Computed values

LC-ωPBE-D3(BJ)/SMD//B3LYP-D4 predicts that HF-mediated Ga–P bond scission in the GaP model cluster GaCl2(H2O)-PH2 in water (3 further explicit waters, etchant at 1 mol/L, a path on which the metal first binds the new group) (remark: this method missed its lab check; the change with temperature is unreliable; the metal has fewer neighbors than in many solids, so may react far more easily than its film; the metal may hold too few waters; ωB97M-V's barriers on metals are below measured ones) has a log10 of the reaction rate per bond in 1/s from the Eyring equation at 80 °C with 1 M etchant of 6.6.

TASK predicts that trigonal Ta2N (ditantalum nitride) (P-3m1, no. 164) (remark: not checked against measurements) has a total Fermi surface area, summed over both spins of 31.8 Å⁻², an average Fermi velocity of 8.44 ×10⁵ m/s and a g(EF), electronic density of states per atom at the Fermi level of 0.355 states/(eV atom).

DFT-PBEsol predicts that perovskite CdTiO3 (stress-free, space group Pna21, pseudocubic axes a ≤ b ≤ c) (remark: not checked against measurements; the cell is polar, so this may be a frozen ferroelectric's response) has an ionic polarisation using formal charges of 16.7 μC/cm².

rev-vdW-DF2//r2SCAN+rVV10 predicts that a full inhibitor layer of pentanenitrile (bound by BuCN → C5H8N* + ½ H2) on clean copper (111) surface (1.48 nm² cell, 6.1 molecules per nm²) (remark: r2SCAN+rVV10 missed its lab check on layers' densities and losses; the full layer is unfavourable at 200 °C and 100 Pa; this layer may not form) has a layer-averaged reaction energy per molecule of 0.23 eV and a ΔE for re-adding the most weakly bound molecule to the layer of 0.09 eV.